Computed values

Compound  Case  Method  Remark  Transition level above valence band of 4H-SiC (0/-1) [eV]
C dangling bond (backed by three Si, a C adatom over a second-layer C) with B in place of the C near the interface of SiO2 on the polar faces of 4H-SiC  0.4 Å into the amorphous SiO₂ from interface 1, the Si face (0001) of 4H-SiC against SiO₂  HSE06  one site in one model; one charge is only metastable; this method missed its lab check  3.92